Calculated properties

With r²SCAN+D3(BJ), we obtain for K2NiF4-type dicalcium silicate [I4/mmm] a ΔHf of -3.25 eV atom⁻¹. As measured, Ca2SiO4 (β, P21/c) has a formation enthalpy of -551.5 kcal/mol, or -3.416 eV/atom (298 K).